[PW91] KLiMnS2 [I-4m2] (remark: not the ground state; doubtful: it includes the strain energy of another functional's geometry): heat of formation = -1.2 eV/atom
[DFT (PBEsol)] Eu6AgIn [P-6m2]: heat of formation = -0.2 eV/atom
[rev-vdW-DF2] ordered W0.25Mo0.75Se0.75Te1.25 [P3m1, no. 156]: heat of formation = -0.4 eV/atom
[DFT (PBEsol)] Dy2CF2 [P-3m1, no. 164]: heat of formation = -2.4 eV/atom
[DFT (LDA)] IrNiSi4 [C2/m, no. 12]: heat of formation = -0.5 eV/atom
[DFT (r2SCAN)] ilmenite magnesium titanate: heat of formation = -3.3 eV/atom; vs experiment: formation enthalpy = -1572.6 kJ/mol (trigonal, 298 K)
[DFT (PBE)] ordered Cs0.5Na0.5Cl [R-3m, no. 166]: heat of formation = -1.9 eV/atom
[DFT (PBEsol)] GeSi4C5 [Cm]: heat of formation = 0.3 eV/atom
[DFT (r2SCAN)] NbWO4 [Pmn21, no. 31]: heat of formation = -2.4 eV/atom
[DFT (PBE)] SeSi3O8 [C2, no. 5]: heat of formation = -2.1 eV/atom
[rev-vdW-DF2] MoPF [P-6m2, no. 187]: heat of formation = -0.7 eV/atom
[rVV10] ordered W0.5Mo0.5Te2 [P-6m2, no. 187]: heat of formation = -0.1 eV/atom